Computed values

Formula	Symmetry	Case	Theory	Remark	Formation energy [eV]
Bi4Sb2Se3Te6	P3m1	neutral Se-on-Te antisite (site 3 of 6), 60-atom cell, from the pure elements	rev-vdW-DF2	doubtful: it includes the strain energy of another functional's geometry	-0.10